Q: What does GGA-PBEsol give for L12 FePd3 (spins alternating (111) planes)?
A: The density of states within about 0.4 eV of the Fermi level is 1.101 states/eV per atom, the largest spin moment on one atom is 3.302 μB and the energy relative to the ferromagnetic start is 147.8 meV per Fe atom.
In the lab, FePd3 (Cu3Au type, Pm-3m) shows an ordered moment of 2.7 μB (for Fe).

Task: estimate the r2SCAN+rVV10 result for ordered Ta0.5Nb0.5WSe3Te (P3m1, no. 156).
Answer: density of states within about 0.4 eV of the Fermi level 0.500 states/eV per atom

Q: What does GGA-PBEsol give for USSe (Pnma, no. 62) (+1.5% uniaxial strain along [100])?
A: The density of states within about 0.4 eV of the Fermi level is 1.930 states/eV per atom, the spin polarisation near the Fermi level is 91.90 %, the largest spin moment on one atom is 1.795 μB, the energy relative to the unstrained cell is 1.499 meV/atom and the uniaxial stress, positive in tension is 1.447 GPa.

Task: estimate the MVS result for ordered In2.5Al0.5N2Sb (Pmm2, no. 25).
Answer: density of states within about 0.4 eV of the Fermi level 0.192 states/eV per atom

Q: What does PBEsol+SOC give for ordered LuAs0.125P0.375Sb0.5 (I4/mmm, no. 139)?
A: The density of states within about 0.4 eV of the Fermi level is 0.136 states/eV per atom.

Task: estimate the SG4 result for U4B3C5 (Pmm2) (+2.4% uniaxial strain along [100]).
Answer: density of states within about 0.4 eV of the Fermi level 1.205 states/eV per atom

Task: estimate the HSE06 result for Hf2NiCu3AlGa (P3m1, no. 156) (+2.25% biaxial strain in the (0001) plane).
Answer: density of states within about 0.4 eV of the Fermi level 0.298 states/eV per atom

Q: What does HSE06+D3(BJ) give for Mo2NbSnS8 (Amm2, no. 38) (-2.4% uniaxial strain along [001])?
A: The density of states within about 0.4 eV of the Fermi level is 0.240 states/eV per atom, the energy relative to the unstrained cell is 4.480 meV/atom and the uniaxial stress, positive in tension is -3.336 GPa.

Task: estimate the LDA result for Mo5Ge3 (I4/mcm, no. 140).
Answer: density of states within about 0.4 eV of the Fermi level 0.690 states/eV per atom

Q: What does r2SCAN+D3(BJ) give for ordered TiReS3.5Se0.5 (P3m1, no. 156) (at 2 GPa)?
A: The density of states within about 0.4 eV of the Fermi level is 0.536 states/eV per atom, the spin polarisation near the Fermi level is 22.76 % and the largest spin moment on one atom is 0.692 μB.

Q: What does vdW-DF-cx give for Sr2PdPt5Al4 (Cmmm, no. 65) (remark: doubtful)?
A: The density of states within about 0.4 eV of the Fermi level is 0.257 states/eV per atom.

Q: What does r²SCAN give for Mo2ZnO4 (Fd-3m) (+1.5% uniaxial strain along [110])?
A: The density of states within about 0.4 eV of the Fermi level is 0.497 states/eV per atom, the energy relative to the unstrained cell is 0.676 meV/atom and the uniaxial stress, positive in tension is 1.338 GPa.

Q: What does GGA-PBEsol give for CuGe4 (P3121)?
A: The density of states within about 0.4 eV of the Fermi level is 0.409 states/eV per atom.

Task: estimate the vdW-DF-cx result for TaWMo2Se8 (Imm2, no. 44).
Answer: density of states within about 0.4 eV of the Fermi level 0.276 states/eV per atom

Task: estimate the vdW-DF-cx result for Ba3Ta2CrO9 (P-3m1, no. 164) (+2% uniaxial strain along [0001]).
Answer: density of states within about 0.4 eV of the Fermi level 0.159 states/eV per atom, spin polarisation near the Fermi level -59.33 % and largest spin moment on one atom 2.259 μB

Q: What does r²SCAN give for VS2 (Fd-3m, no. 227)?
A: The density of states within about 0.4 eV of the Fermi level is 0.669 states/eV per atom, the spin polarisation near the Fermi level is 85.75 % and the largest spin moment on one atom is 1.173 μB.

Q: What does BLYP give for V2FePt9 (P4/mmm)?
A: The density of states within about 0.4 eV of the Fermi level is 1.167 states/eV per atom, the spin polarisation near the Fermi level is 13.68 % and the largest spin moment on one atom is 3.194 μB.

Q: What does r2SCAN-L give for LuPd3Au (P-1, no. 2)?
A: The density of states within about 0.4 eV of the Fermi level is 0.516 states/eV per atom.

Task: estimate the LDA result for ordered Hf0.6Ti0.4Se1.8Te0.2 (P3m1, no. 156).
Answer: density of states within about 0.4 eV of the Fermi level 0.288 states/eV per atom

Q: What does HSEsol give for ZrTiN2 (C2) (-1.5% biaxial strain in the (010) plane)?
A: The density of states within about 0.4 eV of the Fermi level is 0.316 states/eV per atom.

Task: estimate the HSE12 result for Co4FePtNi12 (P-1) (-1% uniaxial strain along [100]).
Answer: density of states within about 0.4 eV of the Fermi level 0.178 states/eV per atom, spin polarisation near the Fermi level 6.96 % and largest spin moment on one atom 3.404 μB

Q: What does GGA-PBEsol give for Ag7Au2Sn3 (P3m1, no. 156) (on the lattice of Ag7Cu2Sn3)?
A: The density of states within about 0.4 eV of the Fermi level is 0.313 states/eV per atom.

Q: What does SOGGA give for MnNi5Ga6 (Immm, no. 71) (remark: not the ground state)?
A: The density of states within about 0.4 eV of the Fermi level is 0.556 states/eV per atom, the spin polarisation near the Fermi level is -4.13 % and the largest spin moment on one atom is 1.835 μB.

Q: What does r²SCAN give for CuAu6Al (P4/mmm)?
A: The density of states within about 0.4 eV of the Fermi level is 0.312 states/eV per atom.